monoclinic ordered Mg0.5Hg0.5Se [Cm] was studied in r²SCAN+rVV10 (remark: without LO-TO splitting), where its top zone-centre optical mode equals 295 cm-1. Within r²SCAN+rVV10, monoclinic La4N2Te2Se [C2/m] (remark: without LO-TO splitting) is found to have a top zone-centre optical mode of 547 cm-1. Within r2SCAN, triclinic Sr5Mo2N7 [P-1] (remark: without LO-TO splitting) is found to have a top zone-centre optical mode of 869 cm-1. Within r2SCAN, tetragonal BeZnSn2As4 [I-4] (remark: without LO-TO splitting) is found to have a top zone-centre optical mode of 497 cm-1. Within r²SCAN+rVV10, rhombohedral YInSe3 [R3m] (remark: without LO-TO splitting) is found to have a top zone-centre optical mode of 249 cm-1. Within r²SCAN+rVV10, orthorhombic CuInZrTeSe2 [Cmcm] (remark: has imaginary modes; without LO-TO splitting) is found to have a top zone-centre optical mode of 223 cm-1. monoclinic YScSi2O7 [C2] was studied in r2SCAN (remark: without LO-TO splitting), where its top zone-centre optical mode equals 1065 cm-1. Within r²SCAN+rVV10, rhombohedral SrBi2SnS6 [R3] (remark: without LO-TO splitting) is found to have a top zone-centre optical mode of 307 cm-1. Within r²SCAN+rVV10, orthorhombic BaP [Pbca] (remark: without LO-TO splitting) is found to have a top zone-centre optical mode of 434 cm-1. orthorhombic Cs2MgH4 [Pnma] was studied in r2SCAN (remark: without LO-TO splitting), where its top zone-centre optical mode equals 1349 cm-1. Within r2SCAN, monoclinic SrSO3 [P2_1/m] (remark: without LO-TO splitting) is found to have a top zone-centre optical mode of 977 cm-1. triclinic ZnIn2TeSe3 [P1] was studied in r²SCAN+rVV10 (remark: without LO-TO splitting), where its top zone-centre optical mode equals 212 cm-1. AgTiSnS4 [Imma] was studied in r2SCAN (remark: has imaginary modes; without LO-TO splitting), where its top zone-centre optical mode equals 356 cm-1. monoclinic C8H6O5Zn [C2/c] was studied in r²SCAN+rVV10 (remark: without LO-TO splitting), where its top zone-centre optical mode equals 3331 cm-1. Within r2SCAN, half-Heusler TiNiGe (remark: without LO-TO splitting) is found to have a top zone-centre optical mode of 286 cm-1. Within r²SCAN+U, CoVO4 [C2/m] (remark: without LO-TO splitting) is found to have a top zone-centre optical mode of 984 cm-1.